[hybrid DFT (HSE06)] 4H-SiC in P63mc, hexagonal, Sc(Si), Si(k) site, total magnetization 1 μ_B (q = 0) and 0 μ_B (q = -1) (remark: such barriers missed their lab check, and real ones can be far lower): non-radiative hole-capture barrier by Marcus theory, starting from charge state -1 = 0.00 eV
[hybrid DFT (HSE06)] monoclinic HfO2 in P21/c, monoclinic, H(i)-F(i) complex, N↑ − N↓ equivalent to 1 μB at q = +1 and 0 μB at q = 0 (remark: from an extrapolated curve; such barriers missed their lab check, and real ones can be far lower): Marcus barrier for electron capture in charge state +1 = 1.71 eV
[DD-r2SCAN] α-GaN, W(i), N↑ − N↓ equivalent to 0 μB at q = +4 and 1 μB at q = +3, higher-lying local minimum at q = +3 (remark: the carrier changes its orbital on the way; such barriers missed their lab check, and real ones can be far lower): Marcus barrier for electron capture in charge state +4 = 0.38 eV, classical activation energy for hole capture at charge +3, from the CC diagram = 0.14 eV, non-radiative hole-capture barrier by Marcus theory, starting from charge state +3 = 0.09 eV
[DD-r2SCAN] diamond cubic Si, C(Si)-Au(Si) complex, N↑ − N↓ equivalent to 0 μB at q = +1 and 1 μB at q = 0 (remark: such barriers missed their lab check, and real ones can be far lower): Marcus barrier for electron capture in charge state +1 = 1.79 eV, classical activation energy for hole capture at charge 0, from the CC diagram = 0.08 eV, non-radiative hole-capture barrier by Marcus theory, starting from charge state 0 = 0.06 eV
[DD-r2SCAN] β-Si3N4, Se(N), 3-fold Si-coordinated N site, mean distance 1.74 Å, total magnetic moment 0 μB for q = -1 and 1 μB for q = -2, metastable configuration for q = -1 (remark: it has rearranged away from the named sites; one charge is never the lowest (negative U); such barriers missed their lab check, and real ones can be far lower): Marcus barrier for electron capture in charge state -1 = 0.16 eV